DFT results

HSE06 run on tetragonal N1 Ti8 (P42/mnm) finished: heat of formation = -0.37 eV/atom
SCAN run on A15 V3Pt (remark: doubtful: it includes the strain energy of another functional's geometry) finished: heat of formation = -0.66 eV/atom
GGA-PBEsol run on monoclinic Co1 Cu2 (P21/m) (remark: not the ground state) finished: heat of formation = 0.22 eV/atom
MACE-MPA-0 (machine-learned potential) run on triclinic Ga1 Nb1 O4 (P1), P1-ordered, unlike-pair fraction 65% finished: heat of formation = -2.39 eV/atom
SevenNet-l3i5 (machine-learned potential) run on tetragonal P1 Re3 (I-4) finished: heat of formation = -0.14 eV/atom
SOGGA run on rhombohedral Ag1 O3 Pr1 (R-3c) (remark: doubtful: the cells may be in different spin or electronic states, so their differences needn't come from the stated change) finished: heat of formation = -1.70 eV/atom
GGA-PBEsol run on Sn2Ge2Si3 (R3m) finished: heat of formation = 0.10 eV/atom
HSE06 run on tetragonal Bi2 Mo1 O6 (I-42m) (remark: doubtful: it includes the strain energy of another functional's geometry) finished: heat of formation = -1.50 eV/atom
r²SCAN+D3(BJ) run on monoclinic Bi2 Sb2 Se1 Te5 (Cm) finished: heat of formation = -0.22 eV/atom
MACE-MPA-0 (machine-learned potential) run on NbWMn4 (P-3m1) finished: heat of formation = -0.19 eV/atom
SevenNet-l3i5 (machine-learned potential) run on tetragonal Au5 Ru4 (I4/mmm) finished: heat of formation = 0.22 eV/atom
vdW-DF3-opt1 run on tetragonal Al1 Cd1 Rh4 Sc2 (P4/mmm) finished: heat of formation = -0.89 eV/atom